Computed values

| formula | symmetry | method | smallest separation between any lead atom and another atom [Å] |
|---|---|---|---|
| PbSnO3 | C2/m | r2SCAN+rVV10 | 2.256 |